* a-InGaZnO$_{4}$ (low density, 5.53 g/cc), 96 O atoms, defect-free, melt-quenched sample 2: DFT-r2SCAN (remark: not checked against measurements; a learned potential made the glass) mean O 1s core-level binding-energy shift in the initial-state approximation for the 9 sites coordinated by 2 Ga and 1 Zn, referenced to the mean of all O sites -0.03 eV, mean O 1s core-level binding-energy shift in the initial-state approximation for the 3 sites coordinated by 2 Ga and 2 Zn, referenced to the mean of all O sites 0.68 eV, mean O 1s core-level binding-energy shift in the initial-state approximation for the 4 sites coordinated by 1 Ga and 2 Zn, referenced to the mean of all O sites -0.39 eV, mean O 1s core-level binding-energy shift in the initial-state approximation for the 11 sites coordinated by 2 In and 1 Ga, referenced to the mean of all O sites -0.25 eV, mean O 1s core-level binding-energy shift in the initial-state approximation for the 3 sites coordinated by 2 In and 2 Ga, referenced to the mean of all O sites 0.05 eV, mean initial-state ΔE$_{B}$(O 1s) of the 9 atoms bonded to 2 In, 1 Ga and 1 Zn (vs. mean of all O) 0.37 eV